DFT results

Calculations on trigonal iron aluminum iridium oxide FeAlIrO6 (P312, trigonal) with r²SCAN+U yield a net magnetization of 0.22 μ_B/atom.
With DFT (r2SCAN), we obtain for tetragonal SbSI (I-4, tetragonal) a net magnetization of 0.00 μ_B/atom.
With DFT (r2SCAN), we obtain for MnCo2PdN (P42/mmc) a net magnetization of 1.50 μ_B/atom.
Calculations on GdAgGe (P-62m) with r²SCAN+rVV10 (remark: the magnetic order is undecided) yield a net magnetization of 0.79 μ_B/atom.
With r²SCAN+rVV10, we obtain for NaBe(SO4)(OH) (P21/c) a net magnetization of 0.00 μ_B/atom.
Calculations on rhombohedral iridium gallium sulfide Ir3Ga2S2 (R-3m, rhombohedral) with DFT (r2SCAN) yield a net magnetization of 0.00 μ_B/atom.
With DFT (r2SCAN), we obtain for LiRh2O4 (Fd-3m) a net magnetization of 0.14 μ_B/atom.
With DFT (r2SCAN), we obtain for hexagonal strontium manganese oxide SrMnO2 (P6_3mc, hexagonal) a net magnetization of 0.00 μ_B/atom.
Calculations on LiGeP (P63mc) with r²SCAN+rVV10 yield a net magnetization of 0.00 μ_B/atom.
With DFT-PBE, we obtain for orthorhombic tantalum cobalt boride TaCoB (Pnma, orthorhombic) a net magnetization of 0.00 μ_B/atom.
Calculations on tetragonal magnesium fluoride MgF2 (P-4m2, tetragonal) with DFT-PBE yield a net magnetization of 0.00 μ_B/atom.
With hybrid DFT (HSE06), we obtain for Ba4In2Ti2O11 (Fmm2) a net magnetization of 0.00 μ_B/atom.
With DFT (r2SCAN), we obtain for rhombohedral Li3SCl (R3m, rhombohedral) a net magnetization of 0.00 μ_B/atom.
With DFT-PBE, we obtain for orthorhombic intermetallic EuMgGa (Pnma, orthorhombic) a net magnetization of 0.00 μ_B/atom.
Calculations on tetragonal intermetallic VFeRh (I4mm, tetragonal) with DFT (r2SCAN) yield a net magnetization of 0.00 μ_B/atom.
Calculations on tetragonal lanthanum magnesium hydride LaMg2H7 (P4_12_12, tetragonal) with DFT (r2SCAN) yield a net magnetization of 0.00 μ_B/atom.
Calculations on tetragonal intermetallic CuZn (I4_1/amd, tetragonal) with DFT (r2SCAN) yield a net magnetization of 0.00 μ_B/atom.
With DFT (r2SCAN), we obtain for hexagonal lithium silver arsenide Li2AgAs (P6_3mc, hexagonal) a net magnetization of 0.00 μ_B/atom.
Calculations on orthorhombic sodium europium titanium oxide NaEuTi2O6 (Pmc2_1, orthorhombic) with DFT (r2SCAN) yield a net magnetization of 0.60 μ_B/atom.
With DFT (r2SCAN), we obtain for trigonal ScAgP2S6 (P-31c, trigonal) a net magnetization of 0.00 μ_B/atom.
With DFT (r2SCAN), we obtain for rhombohedral KRuC2O6 (R-3, rhombohedral) a net magnetization of 0.00 μ_B/atom.
Calculations on cubic intermetallic LiPrNiSn (F-43m, cubic) with DFT (r2SCAN) (remark: 4f moments left out) yield a net magnetization of 0.00 μ_B/atom.
With DFT-PBE, we obtain for tetragonal intermetallic Zr2Co2Sn (P4/mbm, tetragonal) a net magnetization of 0.00 μ_B/atom.
Calculations on trigonal Sc3Mg2SbO9 (P3, trigonal) with DFT (r2SCAN) yield a net magnetization of 0.00 μ_B/atom.